Computed values

Np5 S6 U1 in C2/m by r²SCAN -> states at Fermi level with spin-orbit coupling 0.55 per eV per atom
NaCuGaF6 in C2/c by r²SCAN+U -> volume 12.4 Å³/atom
Ba5 Sr24 in R3m by r²SCAN -> nearest neighbours (Sr–Sr) 3.99 Å, nearest neighbours (Ba–Sr) 4.23 Å, nearest neighbours (Ba–Ba) 4.70 Å
Ag1 Cu4 Tm1 in F-43m by r²SCAN -> states at the Fermi level 0.56 per eV per atom
Cs3 Sb2 Y1 in Ibam by r²SCAN+rVV10 -> field gradient Vzz (Y) -4.79 ×10²¹ V/m², field gradient's asymmetry (Y) 0.19, field gradient Vzz (Sb) 6.81 ×10²¹ V/m², field gradient's asymmetry (Sb) 0.24, quadrupole coupling size (Sb) 89.4 MHz, highest NQR line (Sb) 26.5 MHz
O8 Pm1 Se2 Tl1 in C2/m by r²SCAN -> electron effective mass 0.85 m_e
K3 S4 Ta1 in Pnma by r²SCAN+rVV10 -> field gradient Vzz (Ta) -3.63 ×10²¹ V/m², field gradient's asymmetry (Ta) 0.75, quadrupole coupling size (Ta) 278 MHz, highest NQR line (Ta) 56.0 MHz
C11H15NO4 in P2_1 by r²SCAN+rVV10 shifted to the HSE06 gap -> onset of direct absorption at 1 per μm 4.49 eV, theoretical onset above band gap 0.01 eV, onset of direct absorption at 10 per μm 4.59 eV, direct absorption at 589 nm 0.00 per μm, efficiency of an ideal solar cell 0.5 μm thick by direct absorption 0.0 %
Ac1 O6 Sc1 U1 in P-31c by r²SCAN -> energy above hull 0.0 meV/atom, cohesive energy 6.97 eV/atom, density 7.06 g/cm³, formation energy with spin-orbit coupling -3.659 eV/atom
Ca4 Hf1 N4 in P-1 by r²SCAN -> elastic constant (C24) -5.9 GPa, elastic constant (C25) -1.3 GPa, elastic constant (C26) 1.7 GPa, elastic constant (C34) -8.4 GPa, elastic constant (C35) 6.3 GPa, elastic constant (C36) 11.1 GPa
V4O3F5 in Cm by r²SCAN+U shifted to the HSE06 gap -> refractive index at long wavelengths 2.84, electronic permittivity 8.05, refractive index at 589 nm 1.61, birefringence at long wavelengths 2.079, birefringence at 589 nm 2.129, onset of direct absorption at 1 per μm 1.10 eV
Ca2 Mn3 O8 in C2/m by r²SCAN+U -> electrons per atom (filled shells, Mn 3d) 4.8, band centre from the valence band top (filled shells, Mn 3d) -3.87 eV, electrons per atom (filled shells, O 2p) 5.0, band centre from the valence band top (filled shells, O 2p) -2.65 eV
Pt1 Rh1 Sr4 in C2/c by r²SCAN -> elastic constant (C44) 14.2 GPa, elastic constant (C55) 15.7 GPa, elastic constant (C66) 5.5 GPa, elastic constant (C15) 5.2 GPa, elastic constant (C25) 3.9 GPa, elastic constant (C35) 2.6 GPa
Fe8Sn in I4/mmm by r²SCAN -> width of hyperbolic range 0.00 eV, mean interband ε2 from 800 to 2500 nm 37
Ac1 I2 Li1 O1 in P4/nmm by r²SCAN+rVV10 -> field gradient Vzz (Li) 0.00 ×10²¹ V/m², field gradient Vzz (Ac) 24.5 ×10²¹ V/m², field gradient's asymmetry (Ac) 0.00, field gradient Vzz (O) 0.45 ×10²¹ V/m², field gradient's asymmetry (O) 0.00, quadrupole coupling size (O) 0.279 MHz
ZnRhF7 in Imma by r²SCAN shifted to the HSE06 gap -> refractive index at 589 nm (along a) 1.92, refractive index at 589 nm (along b) 2.02, refractive index at 589 nm (along c) 2.05